Computed values

HISS run on an O vacancy near the interface of orthorhombic Hf0.5Zr0.5O2(100) on amorphous Al2O3, 0.1 Å into the amorphous Al2O3 from interface 2, at a site bonded to 2 Al + 1 Hf + 1 Zr (remark: one site in one model; a metastable level in HSE06; a lower structure may be missing; the same calculation in HSE06 missed its lab check) finished: E(+2/+1) − Ev, orthorhombic Hf0.5Zr0.5O2 = 5.12 eV
r2SCAN+rVV10 run on bixbyite (Ia-3) In2O3 with a hydroxylated (111) face carrying bridging OH at an areal density of 3.4 nm⁻², C atom (in C8H25HfN4; bonded to 3 H and N; one of 8 alike) of reacted Hf(NMe2)4 (turned into C8H25HfN4 (with H from the slab, on In and O)), coverage 0.56 per nm² (remark: other products may be lower) finished: shortest C–H bond = 1.09 Å, distance from C to its farthest bonded H neighbor = 1.10 Å, d(C–N) = 1.45 Å, vertical position with respect to the top non-H surface atom prior to adsorption = 3.4 Å
rev-vdW-DF2 run on MoOCl4(a) → MoCl4(a) + O(a) on the Mo(321) surface with a preadsorbed aluminum density of 5.4 atoms/nm², 1.11 nm² cell (remark: this method missed its lab check on clean surfaces' barriers; an adsorbed state may be short-lived; it may split as it lands) finished: activation energy from the adsorbed reactant = 0.44 eV
HSE run on β-silicon nitride in P6_3/m, hexagonal, Mg_Si–Hf_Si complex, charge -1, spin 1/2, about Cs symmetry finished: total net spin on hafnium atoms = -0.01 electrons, total net spin on magnesium atoms = 0.00 electrons, total net spin on nitrogen atoms = 1.00 electrons, total net spin on silicon atoms = 0.01 electrons